| Crystal | Space group | Case | Theory | Remark | Result |
|---|---|---|---|---|---|
| Ag2HgGeTe4 | I-42m | - | PET-OMAD-S+D3(BJ) (machine-learned potential) | - | V/N 30.3 A^3/atom |
| In3Sn | I4/mmm | - | r2SCAN+rVV10 | doubtful | density of electronic states g(E) within roughly 0.4 eV on either side of the Fermi level 0.379 states/eV per atom |
| Ge2Si2C | Imm2 | - | r2SCAN+rVV10 | - | density of electronic states g(E) within roughly 0.2 eV on either side of the Fermi level 0.071 states/eV per atom |
| BiIn3Se6 (010) surface | P2_1/m | 4.1 Å film | r2SCAN | - | electron affinity 4.06 eV |
| SrSiAs2 | I-42d | (110) surface, 10.1 Å film | HSE06 | - | electron affinity 2.74 eV |
| cadmium diiodide | P-3m1 | tellurium-on-iodine substitution (Te_I) (site 2 of 5), 1 in 30 | LDA | - | net spin magnetization integrated over the cell 1.004 μ_B; maximum spin magnetic moment on a single atom 0.277 μ_B |
| Mn3Fe3Co2Ni4 | P4mm | platinum-on-nickel substitution (Pt_Ni) (site 1 of 4), 12.5% Pt | PBEsol | - | density of electronic states g(E) within roughly 0.4 eV on either side of the Fermi level 1.197 states/eV per atom; spin polarisation in the vicinity of the Fermi level 13.86 %; net spin magnetization integrated over the cell 24.04 μ_B; maximum spin magnetic moment on a single atom 2.523 μ_B |
| RhCo2Pt | - | (100) film, about 7 Å thick | HSE06 | - | calculated band-gap energy 0.00 eV |